{"formula": "Sc2GaP", "sg": "Cmcm, orthorhombic", "case": "(131) slab", "xc": "r²SCAN+rVV10", "surface formation energy [J/m2]": 1.43}
{"formula": "ordered V3Ge0.5Si0.5", "sg": "Pm-3, cubic", "case": "(100) slab", "xc": "r2SCAN meta-GGA", "surface formation energy [J/m2]": 2.36}
{"formula": "Ba2CdAs2", "sg": "Cmc21, orthorhombic", "case": "(021) slab", "xc": "r2SCAN meta-GGA", "surface formation energy [J/m2]": 0.61}
{"formula": "MgIn2GeN4", "sg": "I-42m, tetragonal", "case": "(001) slab", "xc": "r2SCAN meta-GGA", "remark": "may be polar", "surface formation energy [J/m2]": 2.35}
{"formula": "Ca2Pd2Cd", "sg": "C2/c", "case": "(001) surface", "xc": "r2SCAN meta-GGA", "surface formation energy [J/m2]": 0.94}
{"formula": "LiNbO3-type zinc metastannate", "sg": "R3c, rhombohedral", "case": "(11-23) slab", "xc": "DFT (PBEsol)", "remark": "may be polar", "surface formation energy [J/m2]": 1.55}
{"formula": "NaMgBO3", "sg": "C2/c", "case": "(011) surface", "xc": "r²SCAN+rVV10", "surface formation energy [J/m2]": 1.08}
{"formula": "Ag2Mo3Te3O16", "sg": "C2", "case": "(130) surface", "xc": "r2SCAN meta-GGA", "remark": "may be polar", "surface formation energy [J/m2]": 0.35}
{"formula": "BaAg2Zn3", "sg": "P6/mmm", "case": "(11-21) surface", "xc": "r2SCAN meta-GGA", "surface formation energy [J/m2]": 0.66}
{"formula": "RbAlS3", "sg": "Cc", "case": "(010) surface", "xc": "r2SCAN meta-GGA", "surface formation energy [J/m2]": 0.11}
{"formula": "Er2GaS", "sg": "Cmcm, orthorhombic", "case": "(010) slab", "xc": "r²SCAN+rVV10", "surface formation energy [J/m2]": 0.97}
{"formula": "Sc3Tc", "sg": "P63/mmc", "case": "(20-21) surface", "xc": "r²SCAN+rVV10", "surface formation energy [J/m2]": 1.35}
{"formula": "K3Ta3O6(BO3)2", "sg": "P-62m, hexagonal", "case": "(0001) slab", "xc": "r2SCAN meta-GGA", "surface formation energy [J/m2]": 0.74}
{"formula": "Na2N2F", "sg": "R-3m, rhombohedral", "case": "(10-17) slab", "xc": "r²SCAN+rVV10", "surface formation energy [J/m2]": 0.55}
{"formula": "NaGaTe2", "sg": "I4/mcm, tetragonal", "case": "(110) slab", "xc": "r2SCAN meta-GGA", "remark": "may be polar", "surface formation energy [J/m2]": 0.59}
{"formula": "Sr2LaSi4", "sg": "Immm, orthorhombic", "case": "(001) slab", "xc": "r2SCAN meta-GGA", "surface formation energy [J/m2]": 0.43}